B2GP-PLYP-D3(BJ)//ωB97X-D3(BJ) run on process PO2F(g) + e⁻ → POF(g) + O⁺(g) + 2e⁻ (remark: not checked against measurements) finished: 0 K thermochemical threshold energy = 18.28 eV
ωB97M-V//ωB97X-D3(BJ) run on gas-phase dissociative electron attachment e⁻ + InMe(hfac) → InMe + hfac⁻, hfac: hexafluoroacetylacetonato (remark: not checked against measurements) finished: 0 K thermochemical threshold energy = -1.30 eV
CCSD(T)//ωB97X-D3(BJ) run on gas-phase ion-pair formation e⁻ + SiCl2(SMe) → SiCl2⁺ + SMe⁻ + e⁻ (remark: not checked against measurements) finished: 0 K thermochemical threshold energy = 9.70 eV
r2SCAN-D4//ωB97X-D3(BJ) run on gas-phase dissociative electron attachment e⁻ + ZrCp2Me → ZrCp2⁻ + CH3 (remark: not checked against measurements) finished: 0 K thermochemical threshold energy = 2.16 eV
r2SCAN-D4//ωB97X-D3(BJ) run on the gas-phase dissociative ionization e⁻ + RuH(PF3)4 → Ru(PF3)4 + H⁺ + 2 e⁻ (remark: not checked against measurements) finished: 0 K thermochemical threshold energy = 16.39 eV
r2SCAN-D4//ωB97X-D3(BJ) run on O atom elimination from WO2I2 upon gas-phase electron capture to leave the WOI2⁻ anion (remark: not checked against measurements) finished: 0 K thermochemical threshold energy = 5.33 eV
ωB97M-V//ωB97X-D3(BJ) run on gas-phase ion-pair formation e⁻ + SnMe3(NC4H8) → SnMe2(NC4H8)⁺ + CH3⁻ + e⁻, ligand: pyrrolidino (remark: not checked against measurements) finished: 0 K thermochemical threshold energy = 8.72 eV
CCSD(T)//ωB97X-D3(BJ) run on the gas-phase dissociative electron attachment e⁻ + Si(SiCl3)Cl2 → Si(SiCl3)Cl⁻ + Cl (remark: not checked against measurements) finished: 0 K thermochemical threshold energy = 1.06 eV
r2SCAN-D4//ωB97X-D3(BJ) run on dissociative electron ionisation of isolated Pt(C2H4)(CO)3 (products: Pt(C2H4)(CO)2, CO⁺, 2 e⁻) (remark: not checked against measurements) finished: 0 K thermochemical threshold energy = 14.23 eV
PBE0-D3(BJ)//ωB97X-D3(BJ) run on gas-phase dissociative electron attachment e⁻ + Al(nBu)Cl2 → Al(nBu)Cl + Cl⁻ (remark: not checked against measurements) finished: 0 K thermochemical threshold energy = 1.48 eV
ωB97M-V//ωB97X-D3(BJ) run on gas-phase dissociative ionization e⁻ + VCp → V + Cp⁺ + 2 e⁻ (remark: not checked against measurements; unsure, as CCSD(T) disagrees; a ground state's spin is unsure) finished: 0 K thermochemical threshold energy = 11.73 eV
B2GP-PLYP-D3(BJ)//ωB97X-D3(BJ) run on gas-phase ion-pair formation e⁻ + InF3(NHMe2) → InF3⁻ + HNMe2⁺ + e⁻ (remark: not checked against measurements) finished: 0 K thermochemical threshold energy = 7.41 eV
r2SCAN-D4//ωB97X-D3(BJ) run on gas-phase ion-pair formation e⁻ + La(OMe)3 → La(OMe)2⁺ + OCH3⁻ + e⁻ (remark: not checked against measurements) finished: 0 K thermochemical threshold energy = 7.76 eV
PBE0-D3(BJ)//ωB97X-D3(BJ) run on electron-impact ion-pair formation from gas-phase SiH2(NSi2H6) yielding SiH2⁻ and rearranged NSi2H6⁺ (remark: not checked against measurements) finished: 0 K thermochemical threshold energy = 8.43 eV
PBE0-D3(BJ)//ωB97X-D3(BJ) run on electron-impact ion-pair formation from gas-phase CF3OCH3 giving CH3OCF2⁺ and F⁻, parent molecule: methyl trifluoromethyl ether (remark: not checked against measurements) finished: 0 K thermochemical threshold energy = 9.34 eV
B2GP-PLYP-D3(BJ)//ωB97X-D3(BJ) run on gas-phase dissociative electron attachment e⁻ + InBr3(SMe2) → InBr2(SMe2)⁻ + Br (remark: not checked against measurements) finished: 0 K thermochemical threshold energy = 0.54 eV